{"formula": "monoclinic Mg2C3", "sg": "C2/m, #12", "xc": "HSE06+BSE", "median energy of the optical transitions [eV]": 5.103}